Simulation summary

* monoclinic gallium oxide, zinc–hydrogen defect pair (Zn_Ga–H_i), lowest-energy structure taken separately for each charge: r2SCAN (remark: the supercell may bias an open shell's anisotropy; not checked against measurements) dΔE_f/dε for (001) in-plane biaxial strain (positive in tension), q = +1, ε_F = 0 at the VBM -91 meV/%, strain derivative of the defect formation energy under uniaxial tension along [100], charge state +1, Fermi level at the VBM -43 meV/%
* alpha-alumina [R-3c], carbon–zinc defect pair (C_Al–Zn_Al), lowest-energy structure taken separately for each charge: HSE06 (remark: the supercell may bias an open shell's anisotropy; not checked against measurements) dΔE_f/dε for (001) in-plane biaxial strain (positive in tension), q = -1, ε_F = 0 at the VBM -97 meV/%, strain derivative of the defect formation energy for uniaxial stress along [100] (tensile strain positive), charge state -1, E_F at the VBM, minimum over defect orientations -42 meV/%, upper limit over orientations of the formation energy vs. tensile strain slope, uniaxial stress along [100], charge -1, Fermi energy at the valence band edge -19 meV/%
* low quartz (silica), tin–zirconium defect pair (Sn_Si–Zr_Si), lowest-energy structure taken separately for each charge: r2SCAN (remark: the supercell may bias an open shell's anisotropy; not checked against measurements) dΔE_f/dε for (001) in-plane biaxial strain (positive in tension), q = +1, ε_F = 0 at the VBM -63 meV/%, strain derivative of the defect formation energy for uniaxial stress along [100] (tensile strain positive), charge state +1, E_F at the VBM, minimum over defect orientations -54 meV/%, upper limit over orientations of the formation energy vs. tensile strain slope, uniaxial stress along [100], charge +1, Fermi energy at the valence band edge 24 meV/%
* bixbyite In2O3 [Ia-3], Ga on In's site, in its lowest form at each charge: HSE06 (remark: the supercell may bias an open shell's anisotropy; not checked against measurements) minimum dE_f/dε over defect orientations for biaxial tensile strain in the (001) plane, q = +1, E_F at the VBM 32 meV/%, biaxial strain coefficient of the defect formation energy ((001) plane, tensile positive), highest value over all orientations, charge state +1, Fermi energy at the valence-band edge 113 meV/%, strain derivative of the defect formation energy for uniaxial stress along [110] (tensile strain positive), charge state +1, E_F at the VBM, minimum over defect orientations 7 meV/%, upper limit over orientations of the formation energy vs. tensile strain slope, uniaxial stress along [110], charge +1, Fermi energy at the valence band edge 42 meV/%